Simulation summary

According to HSE06+D3, Bi2Ge2Te5 in P-3m1 has a magnetic moment per atom of 0.0 μB per atom.